DFT results

transition-state theory on optB88-vdW//r2SCAN+rVV10 run on amorphous HfO₂ with 6.7 OH/nm², reaction O-H* + Hf(MeCp)2Me(OMe) → O-Hf(MeCp)2(OMe)* + CH4 (Hf(MeCp)2Me(OMe) = methoxo(methyl)bis(methylcyclopentadienyl)hafnium) at a full inhibitor layer of butylphosphonic acid (bound by BuPO3H2 + OH* → PC4H10O3* + H2O; 3.3 per nm²), 1.19 nm² cell, gas at 10 Pa (remark: not checked against measurements; a spectator ligand has slipped on or left its metal; an unconfirmed saddle; one patch of a glass that a learned potential made; the separated products may be too high; with estimated vibrations) finished: log10 of the net rate per site in s⁻¹ at 150 °C, for this reaction in the absence of competing ones = -20.5, log10 of the net rate per site in s⁻¹ at 250 °C, for this reaction in the absence of competing ones = -17.5, log10 of the net rate per site in s⁻¹ at 350 °C, for this reaction in the absence of competing ones = -15.4
r2SCAN-D4//ωB97X-D3(BJ) run on gas-phase silylation Ti(N(CH3)2)3Cp + SiH4 → Ti(N(CH3)2)3(SiH3) + CpH (remark: not checked against measurements) finished: enthalpy of reaction at 298 K = 133.9 kJ/mol
DFT-r2SCAN run on GSFE-curve midpoint (u/b = 0.5, b = 1/6[11-2]) on (111) in random fcc Al₀.₈₃₃Ag₀.₁₆₇, without segregation (remark: rough) finished: normal displacement across the fault (positive for expansion) = 0.07 Å
HSE06 + Boltzmann transport with a constant mean free path run on beta-Si₂Sr (No. 141), r2SCAN structure (remark: not checked against measurements) finished: relative resistivity change in a transverse magnetic field (orbital effect, averaged over three axes, B times mean free path of 100 T nm) = 2.4 %, relative resistivity change in a transverse magnetic field (orbital effect, averaged over three axes, B times mean free path of 1000 T nm) = 50 %, orbital magnetoresistance with field parallel to current (average of three axes, B times mean free path = 100 T nm) = 1.3 %, orbital magnetoresistance with field parallel to current (average of three axes, B times mean free path = 1000 T nm) = 22 %
DFT (LDA) run on a stack of α-In2Se3-type In2S3 (fourfold side down), α-In2Se3-type In2S3 (fourfold side up) and α-In2Se3-type In2S3 (fourfold side up) (bottom to top) in AbBcA BaCcB CbAaC stacking, sites lettered from the bottom, anions in capitals (remark: not checked against measurements; rough, as the gap is nearly or fully closed) finished: change in electrostatic potential from the bottom vacuum to the top vacuum = 1118.4 mV, out-of-plane 2D polarization (positive upward) = 9.903 pC/m
optB88-vdW//rev-vdW-DF2 run on Mo(N(CH3)2)4 adsorbed on Mo(321) (remark: the same calculation in rev-vdW-DF2 missed its lab check on binding energies; some starts fell apart, so it may be short-lived) finished: ΔG_ads (harmonic approximation, 200 °C, 10 Pa) = -2.52 eV, ΔG_ads (harmonic approximation, 300 °C, 10 Pa) = -2.15 eV, ΔG_ads (harmonic approximation, 400 °C, 10 Pa) = -1.79 eV
ωB97M-V//ωB97X-D3(BJ) run on gaseous ZnCl(hfac), name: chloro(hexafluoroacetylacetonato)zinc finished: contribution of carbon 2p atomic orbitals to the molecular orbital that loses an electron on vertical ionization = 55 %, contribution of oxygen 2p atomic orbitals to the molecular orbital that loses an electron on vertical ionization = 38 %, proportion of the orbital vacated on vertical ionisation lying outside the occupied shells of the free atoms = 4 %, RMS radius of the vertically ionized orbital = 1.8 Å
rev-vdW-DF2 run on single Ta atom on unsupported 1H-phase TaS₂ monolayer with one substitutional O at an upper-face S site, where it lands from below finished: Bader charge on the Ta atom = 1.31 e, local magnetic moment on the Ta atom from Hirshfeld partitioning = 0.00 μ_B, total spin moment M_tot = 0 μ_B, closest Ta–S distance = 2.31 Å, shortest Ta-Ta separation = 2.62 Å
a collision-limit estimate on ωB97M(2)//PBE0-D3(BJ) run on gas-phase reaction InCl2(hfac) → InCl2 + hfac, hfac: hexafluoroacetylacetonato (remark: not checked against measurements) finished: log10 of the upper-bound first-order rate constant (s⁻¹) in the high-pressure limit at 200 °C = -20.4, log10 of the upper-bound first-order rate constant (s⁻¹) in the high-pressure limit at 300 °C = -13.2, log10 of the upper-bound first-order rate constant (s⁻¹) in the high-pressure limit at 400 °C = -8.1
r2SCAN+rVV10//rev-vdW-DF2 run on WO₂F₂ on the (110) surface of tungsten (remark: the same calculation in rev-vdW-DF2 missed its lab check) finished: adsorption energy E_ads (negative = bound) = -4.34 eV, formation energy referenced to solid W and gas-phase HF, H₂O and H₂ = -4.89 eV
PBE0-D3(BJ)/SMD//B3LYP-D4 run on Ga–P bond cleavage in Ga(OH)₂(H₂O)-PH₂ (GaP cluster model) by acetic acid in aqueous solution, 3 further explicit waters, etchant at 1 mol/L, an alternative to the lowest path found, a path on which the metal first binds the new group (remark: this method missed its lab check; the metal has fewer neighbors than in many solids, so may react far more easily than its film; the metal may hold too few waters; ωB97M-V's barriers on metals are below measured ones) finished: Gibbs free energy barrier at 25 °C (largest rise from the reactants or any preceding minimum) = 65.6 kJ/mol
r2SCAN on HSE06 geometries run on alpha-quartz O₂Si (No. 154), oxygen divacancy, charge -1, spin 1/2, about C2 symmetry, nucleus: Si with 3 O at 1.66 to 1.68 Å and 1 Si at 2.53 Å, 2.53 Å from the atom with the most spin, mean of 2 alike finished: N↑ − N↓ in the atom's Voronoi cell = 0.203 electrons
rev-vdW-DF2 with spin-orbit coupling run on a bilayer of α-In2Se3-type Ga2Se3 (fourfold side down) in AbBcA CaAbC stacking, sites lettered from the bottom, anions in capitals (remark: not checked against measurements; rough, as the gap is nearly or fully closed) finished: E_VBM − E_vac(top) at 0.29 of the way from Γ to M = -6.164 eV, layer-projected weight of the valence band maximum (VBM) on layer 1 from the bottom = 0.00 %, layer-projected weight of the valence band maximum (VBM) on layer 2 from the bottom = 100 %, CBM energy at the Γ point referenced to the top-surface vacuum level = -6.125 eV, proportion of the conduction-band-edge state localised in layer 1 from the bottom = 88 %, proportion of the conduction-band-edge state localised in layer 2 from the bottom = 12 %
r2SCAN+rVV10 on rev-vdW-DF2 geometries run on hydrogen-terminated silicon (111) surface with a single hydrogen atom on every outermost silicon atom, ordered monolayer of the alkyne C20H38 (Si-H* + R-C≡CH → Si-CH=CHR*, R = octadecyl) (remark: this kind of calculation missed its lab check) finished: packing density with the lowest energy per molecule among 3.13, 3.91 and 5.21 = 3.91 molecules/nm²
ωB97M-V//ωB97X-D3(BJ) run on the gas-phase dissociative electron attachment e⁻ + Ru(allyl)I(CO)2 → RuI(CO)2 + allyl⁻ (remark: not checked against measurements) finished: thermochemical reaction threshold ΔE(0 K) = 1.97 eV
ωB97M-V/SMD//B3LYP-D4 run on first transition state in the aqueous cleavage of the Si-Cl bond of SiCl2(OH)-Cl by HF2⁻, 3 further explicit waters, etchant at 1 mol/L, associative path; at this point: Si-F forms and H transfer finished: Wiberg bond order between the central Si and the leaving Cl = 0.84, partial charge on the central Si from IAO population analysis = 1.41 e, leaving Cl atom charge (IAO) = -0.35 e, Wiberg index for the partially formed Si-F bond = 0.16